Computed values

Task: estimate the TASK result for cubic LiTiPdIn (F-43m).
Answer: hole mass (harmonic mean over directions) 0.874 m_e

Task: estimate the HSE06 result for orthorhombic Y<sub>3</sub>AgAu<sub>2</sub>Cu<sub>3</sub>In<sub>3</sub> (Imm2).
Answer: density of states within about 0.4 eV of the Fermi level 0.294 states/eV per atom and energy of mixing from YAgCuIn and YAuCuIn in the F-43m structure -0.154 meV/atom

Task: estimate the PET-OMat-S (machine-learned potential) result for VIrGe (F-43m) (remark: without LO-TO splitting).
Answer: highest zone-center phonon 226 cm-1

Q: What does PBEsol give for Ba2Ir2CuRhB4 (C222)?
A: The lowest optical phonon at the zone centre (negative if imaginary) is 77.24 cm⁻¹.